1. HfPtS₃Te in #156, +4.5% uniaxial strain along [0001]: TPSS (remark: doubtful) harmonic average of the effective mass of holes over crystal directions 3.317 m₀
2. Sr2Ir in C2/m: PET-OMAD-S (machine-learned potential) (remark: without LO-TO splitting) highest-frequency Γ mode without LO–TO splitting 158 cm-1